{"compound": "1T-TiTe2", "space_group": "P-3m1", "system": "Ir substituting for Ti, 1 in 9", "method": "GGA-PBEsol", "remark": "doubtful: it includes the strain energy of another functional's geometry", "substitution energy [eV]": 1.98}
{"compound": "Y2Ir3GaSi4", "space_group": "P-4m2", "system": "Al substituting for Ga, 1 in 4", "method": "r²SCAN+D3(BJ)-ATM+SOC", "substitution energy [eV]": -0.54}
{"compound": "La4SbP2Se", "space_group": "P2/m", "system": "As substituting for P (site 1 of 2), 1 in 8", "method": "HSE", "substitution energy [eV]": -0.03}
{"compound": "InSbSe", "space_group": "Cm", "system": "Te substituting for Se (TeSe) (site 2 of 2), on 1 of 12 sublattice sites", "method": "r²SCAN+D3(BJ)", "substitution energy [eV]": 0.49}
{"compound": "ScZrRh2", "space_group": "Fm-3m", "system": "In substituting for Zr (InZr), on 1 of 8 sublattice sites", "method": "r²SCAN+D3(BJ)-ATM+SOC", "substitution energy [eV]": 0.07}
{"compound": "ordered Ga0.25Al0.75Sb", "space_group": "Pmm2", "system": "As substituting for Sb (AsSb) (next to 3 Al and 1 Ga), on 1 of 16 sublattice sites", "method": "r²SCAN", "substitution energy [eV]": -0.47}
{"compound": "Ba2Pd4AuSn3", "space_group": "C222", "system": "Ga substituting for Sn (GaSn) (5-fold site), on 1 of 9 sublattice sites", "method": "r²SCAN", "substitution energy [eV]": 0.02}
{"compound": "TiP-type MoC", "system": "vanadium substituting for Mo (site 1 of 2), on 1 of 16 sublattice sites", "method": "r²SCAN", "substitution energy [eV]": 0.13}
{"compound": "SrWO4", "space_group": "C2/c", "system": "Co substituting for W (CoW), on 1 of 4 sublattice sites", "method": "GGA-PBEsol", "remark": "doubtful", "substitution energy [eV]": 8.29}
{"compound": "Bi3AsS6", "space_group": "Cmc2_1", "system": "Se substituting for S (SeS) (next to 1 As and 3 Bi), on 1 of 24 sublattice sites", "method": "r²SCAN", "substitution energy [eV]": -0.07}
{"compound": "chalcopyrite MgGeP2", "system": "Be substituting for Mg (BeMg), on 1 of 10 sublattice sites", "method": "HSE", "remark": "doubtful: it includes the strain energy of another functional's geometry", "substitution energy [eV]": 0.78}
{"compound": "Y2Pt4Ga3Si", "space_group": "C222", "system": "Pb substituting for Ga (PbGa) (4-fold site), on 1 of 9 sublattice sites", "method": "GGA-PBEsol", "remark": "doubtful: it relaxed to a cell whose proportions differ from the given one's by over 8%", "substitution energy [eV]": 2.35}